Calculated properties

* Tl2CuTaSe4 (Fddd): HSE06 calculated minimum direct band gap 2.41 eV
* cesium calcium yttrium bromide (Cs<sub>2</sub>CaYBr<sub>6</sub>) (R3m): HSE06 calculated minimum direct band gap 1.35 eV
* SrCO<sub>3</sub> (Ama2): PBE calculated minimum direct band gap 4.78 eV
* potassium scandium selenide (KScSe<sub>2</sub>) (P-3m1): r²SCAN+rVV10 calculated minimum direct band gap 2.14 eV
* strontium bismuth oxide (Sr<sub>2</sub>Bi<sub>2</sub>O<sub>5</sub>) (P2<sub>1</sub>/m): HSE06 calculated minimum direct band gap 3.34 eV, crystallographic density D<sub>x</sub> 6.47 g cm⁻³, E<sub>compound</sub> − E<sub>competing</sub> phases -29 meV atom⁻¹ [experiment: Sr2Bi2O5 (phase not stated): density = 6.628 g/cm³ (from XRD lattice parameters)]
* RbLiAl2Se4 (Ima2): HSEsol calculated minimum direct band gap 4.05 eV, crystallographic density D<sub>x</sub> 3.09 g cm⁻³, E<sub>compound</sub> − E<sub>competing</sub> phases 34 meV atom⁻¹
* HfSe<sub>2</sub>S<sub>3</sub> (Cmcm): HSE06 calculated minimum direct band gap 0.18 eV
* BaI<sub>2</sub>·2H<sub>2</sub>O (C2/c): r²SCAN+rVV10 calculated minimum direct band gap 4.51 eV